Formula	Symmetry	Case	Theory	Result
YNi4Si	Cmmm	-	r²SCAN+rVV10	adhesion energy per unit area on MgO(001) at the r²SCAN+rVV10 level 0.91 J/m²
BeSiSb2	I-42d	partner: MgO(001), face: (1 0 2)	r²SCAN+rVV10	adhesion energy per unit area on MgO(001) at the r²SCAN+rVV10 level 0.28 J/m²; wetting ratio Wad/2γ with MgO(001) (r²SCAN+rVV10) 0.14; interface energy γ_int on MgO(001) from r²SCAN+rVV10 1.97 J/m²
TiTe5	Cmcm	-	r²SCAN+rVV10	adhesion energy per unit area on MgO(001) at the r²SCAN+rVV10 level 0.22 J/m²
Sc5HfN6	C2/m	-	r²SCAN+rVV10	adhesion energy per unit area on MgO(001) at the r²SCAN+rVV10 level 2.46 J/m²
Co3Ir2	C2/m	-	r²SCAN+rVV10	adhesion energy per unit area on MgO(001) at the r²SCAN+rVV10 level 1.29 J/m²; interface energy γ_int on MgO(001) from r²SCAN+rVV10 2.51 J/m²; wetting ratio Wad/2γ with MgO(001) (r²SCAN+rVV10) 0.25
Sc2TaPd9	P4/mmm	partner: MgO(001)	r²SCAN+rVV10	adhesion energy per unit area on MgO(001) at the r²SCAN+rVV10 level 1.60 J/m²
AlB2-type VB2	P6/mmm	-	r²SCAN+rVV10	adhesion energy per unit area on MgO(001) at the r²SCAN+rVV10 level 2.04 J/m²; wetting ratio Wad/2γ with MgO(001) (r²SCAN+rVV10) 0.31
Sc4GaTe3	P2/c	-	r²SCAN+rVV10	adhesion energy per unit area on MgO(001) at the r²SCAN+rVV10 level 0.73 J/m²; interface energy γ_int on MgO(001) from r²SCAN+rVV10 1.24 J/m²; wetting ratio Wad/2γ with MgO(001) (r²SCAN+rVV10) 0.51
Chevrel-phase Mo3Te4	-	partner: MgO(001)	r²SCAN+rVV10	adhesion energy per unit area on MgO(001) at the r²SCAN+rVV10 level 0.31 J/m²; wetting ratio Wad/2γ with MgO(001) (r²SCAN+rVV10) 0.36; interface energy γ_int on MgO(001) from r²SCAN+rVV10 1.39 J/m²
ZrNbAl6	P4/mmm	-	r²SCAN+rVV10	adhesion energy per unit area on MgO(001) at the r²SCAN+rVV10 level 0.71 J/m²; interface energy γ_int on MgO(001) from r²SCAN+rVV10 2.42 J/m²; wetting ratio Wad/2γ with MgO(001) (r²SCAN+rVV10) 0.19
Y3Cu4Si4	Immm	-	r²SCAN+rVV10	adhesion energy per unit area on MgO(001) at the r²SCAN+rVV10 level 0.86 J/m²; wetting ratio Wad/2γ with MgO(001) (r²SCAN+rVV10) 0.23
YCoSi2	Cmcm	-	r²SCAN+rVV10	adhesion energy per unit area on MgO(001) at the r²SCAN+rVV10 level 0.73 J/m²